When NiPd in R-3m is calculated with r²SCAN, the atomic volume is 13.1 Å³ per atom.
When LiLuO2 in I41/amd is calculated with r²SCAN, the atomic volume is 11.9 Å³ per atom.
When Ba4P2S in I-42d is calculated with r2SCAN+rVV10, the atomic volume is 32.4 Å³ per atom.
When CdMnO3 in R-3c is calculated with r2SCAN+U, the atomic volume is 10.3 Å³ per atom.
When YB3O6 in C2/c is calculated with r2SCAN+rVV10, the atomic volume is 9.5 Å³ per atom.
When NiV2O5 in P-1 is calculated with r2SCAN+U, the atomic volume is 11.1 Å³ per atom.
When Al2NbO5 in P63/mmc is calculated with r²SCAN, the atomic volume is 11.6 Å³ per atom.
We ran r2SCAN+rVV10 on Sr2SnWO6 in R-3 and found that its atomic volume is 13.8 Å³ per atom.